DFT results

[GGA-PBEsol] Sn impurity in Cu at 390 °C and −0.8 GPa (remark: positive pressure is hydrostatic tension): E_bind(sol–vac) = 0.372 eV, solute relaxation volume = 10.0 Å^3, attempt frequency ν0 = 3.15 THz